Calculated properties

Formula & Space group & Case & Functional & Mean transverse strain [%] \\
\hline
Ge₃Si & P4̄m2, No. 115 & +1.5% uniaxial deformation along [001] & r2SCAN meta-GGA & -0.388 \\
Ta4W & R-3m & -1.5% uniaxial strain along [11-20] & r2SCAN meta-GGA & 0.546 \\
CdI2-type SiS2 & P-3m1 & +1.5% uniaxial strain along [11-20] & r2SCAN+D3(BJ) & -0.249 \\
VMnGa & I4mm, No. 107 & +0.75% uniaxial deformation along [001] & r2SCAN meta-GGA & -0.222 \\
Ti₃Mo₃Ge₂Si & P6̄2m, No. 189 & -2% uniaxial deformation along [0001] & r2SCAN meta-GGA & 0.516 \\
Ruddlesden-Popper Ba₂SnO₄ & - & -0.5% uniaxial deformation along [001] & HSE06 hybrid DFT & 0.148 \\
NbCr₂C₂ & R3̄m, No. 166 & +0.75% uniaxial deformation along [11̄00] & r2SCAN meta-GGA & -0.190 \\
RuNiCuAl₂ & I4mm, No. 107 & +2.4% uniaxial deformation along [110] & r2SCAN meta-GGA & -0.594 \\
Sn₂Ge₂SSe₃ & R3m, No. 160 & -1.5% uniaxial deformation along [112̄0] & r2SCAN meta-GGA & 0.804 \\
HfSeTe & P3m1 & +2.4% uniaxial strain along [11-20] & r2SCAN+D3(BJ) & -0.458 \\
AgCuMgSnTe₄ & I4̄, No. 82 & -1% uniaxial deformation along [001] & r2SCAN meta-GGA & 0.391 \\
Cs₂HgGeSe₄ & I4̄2m, No. 121 & -1.2% uniaxial deformation along [110] & r2SCAN meta-GGA & 0.413 \\
SnSi2Ge3 & I-4m2 & +1% uniaxial strain along [001] & r2SCAN meta-GGA & -0.267 \\
hexagonal FeGe & - & -1.2% uniaxial deformation along [11̄00] & r2SCAN meta-GGA & 0.268 \\
InAl₂N₃ & P3m1, No. 156 & -2% uniaxial deformation along [0001] & r2SCAN meta-GGA & 0.437 \\
CeFeGe₃ & I4mm, No. 107 & -1% uniaxial deformation along [001] & r2SCAN meta-GGA & 0.267 \\
hexagonal close-packed Al & - & +1.6% uniaxial deformation along [0001] & r2SCAN meta-GGA & -0.512 \\
AlInO₂ & I4mm, No. 107 & +1% uniaxial deformation along [110] & r2SCAN meta-GGA & -0.159 \\
Ir₆SiGe & I4̄2m, No. 121 & +1.5% uniaxial deformation along [001] & r2SCAN meta-GGA & -0.471 \\
HfZrN₂O & I4mm, No. 107 & +1.5% uniaxial deformation along [110] & r2SCAN meta-GGA & -0.309 \\
alpha-Ge₃N₄ & - & +2.4% uniaxial deformation along [112̄0] & r2SCAN meta-GGA & -0.633 \\
ZrMoN & P4/nmm, No. 129 & +1% uniaxial deformation along [110] & r2SCAN meta-GGA & -0.227 \\
2H-WTe₂ & - & +2% uniaxial deformation along [0001] & r2SCAN+rVV10 & -0.113 \\
Cu2CdSnTe4 & I-42m & -1.6% uniaxial strain along [001] & r2SCAN meta-GGA & 0.623 \\